DFT results

orthorhombic FeCoPtNi in Pmmm by DFT-PBE -> formation energy from the elements -0.15 eV per atom
GdNaInHg in P4/nmm by DFT-r2SCAN -> formation energy from the elements -0.38 eV per atom
trigonal WSnHfSe6 in P3m1 by DFT (LDA) (remark: doubtful: it includes the strain energy of another functional's geometry) -> formation energy from the elements -0.58 eV per atom
Ca2SiCO6 in R32 by DFT-PBEsol (remark: doubtful: it includes the strain energy of another functional's geometry) -> formation energy from the elements -2.50 eV per atom
rocksalt stannous selenide by RPBE (remark: doubtful: it includes the strain energy of another functional's geometry) -> formation energy from the elements -0.35 eV per atom; vs experiment: SnSe (Pnma): formation enthalpy = -88.7 kJ/mol (298.15 K)
NaAgO in F-43m by DFT-PBE -> formation energy from the elements -0.49 eV per atom
orthorhombic Lu2Sc2InGa2N7 in Imm2 by PET-OMAD-S (machine-learned potential) -> formation energy from the elements -1.04 eV per atom
orthorhombic ordered Ba0.5Sr0.5HfO3 in Amm2 by DFT (LDA) -> formation energy from the elements -3.70 eV per atom
LiMgSn in P63/mmc by PET-OMAD-S (machine-learned potential) -> formation energy from the elements -0.29 eV per atom
rhombohedral Ti3VC2N2 in R-3m by PET-OMAD-S (machine-learned potential) -> formation energy from the elements -1.38 eV per atom
Ga2AlP2Sb in P3m1 by DFT-PBE -> formation energy from the elements -0.27 eV per atom
tetragonal Sc2CuS4 in I4/mmm by DFT-PBEsol -> formation energy from the elements -1.01 eV per atom
monoclinic AuMnV2O7 in C2 by DFT-PBE -> formation energy from the elements -1.80 eV per atom
orthorhombic ordered Hf0.75Zr0.25N in Cmmm by DFT-PBEsol -> formation energy from the elements -1.98 eV per atom
monoclinic ordered GeS0.25Se0.25Te0.5 in P2/m by DFT-PBEsol (remark: doubtful: it includes the strain energy of another functional's geometry) -> formation energy from the elements -0.15 eV per atom
hexagonal KMnI3 in P6_3/mmc by SevenNet-l3i5 (machine-learned potential) -> formation energy from the elements -0.96 eV per atom
Cr3FeO6 in Cmc21 by PBE+U -> formation energy from the elements -2.00 eV per atom
orthorhombic carborundum in Imm2 by DFT (LDA) -> formation energy from the elements 0.48 eV per atom; vs experiment: SiC (phase not stated): formation enthalpy = -65 kJ/mol (298 K)
tetragonal KBiHf2Se6 in P4/mmm by DFT-PBEsol (remark: doubtful: it includes the strain energy of another functional's geometry) -> formation energy from the elements -0.85 eV per atom
rhombohedral ScNbPS2 in R3m by PBE+D3(BJ) -> formation energy from the elements -1.29 eV per atom
tetragonal Mo3Al5 in P4/mmm by LAK -> formation energy from the elements -0.18 eV per atom
orthorhombic ZrTa7Si8 in Pmmm by DFT-PBE (remark: doubtful: it includes the strain energy of another functional's geometry) -> formation energy from the elements -0.26 eV per atom
Pb2SrF6 in I4/mmm by SevenNet-0 (machine-learned potential) -> formation energy from the elements -2.73 eV per atom
wurtzite indium mononitride in P6_3mc by DFT-PBEsol -> formation energy from the elements -0.04 eV per atom; vs experiment: formation enthalpy = -4.2 kcal/mol (298 K)
Sn2SSe in Pmn21 by rev-vdW-DF2 -> formation energy from the elements -0.53 eV per atom
TiNb in Pmm2 by BLYP -> formation energy from the elements 0.11 eV per atom
tetragonal CaIn2Si2 in P4mm by PBE+D4 -> formation energy from the elements 0.07 eV per atom
orthorhombic IrCo3 in Pmm2 by MACE-MPA-0 (machine-learned potential) -> formation energy from the elements 0.02 eV per atom
Cd3AsSb in Pm-3m by vdW-DF-C09 -> formation energy from the elements 0.42 eV per atom
trigonal ordered TiS1.25Se0.75 in P3m1, P3m1 ordered phase, 10% dissimilar pairs by PBE+D3(BJ) -> formation energy from the elements -1.17 eV per atom
orthorhombic Pb5C3Ge2 in Imm2 by DFT (LDA) -> formation energy from the elements 1.04 eV per atom
TiGeSi in Pmc21 by DFT-PBE (remark: doubtful: it includes the strain energy of another functional's geometry) -> formation energy from the elements -0.40 eV per atom